Calculated properties

an NMR calculation (GIPAW in r²SCAN-L) predicts that Be₂PH [P2₁/c] has a largest span of ³¹P's shielding of 245 ppm.
r²SCAN+rVV10 predicts that Ru2TiSn [P63/mmc] has a formation energy of -0.19 eV/atom.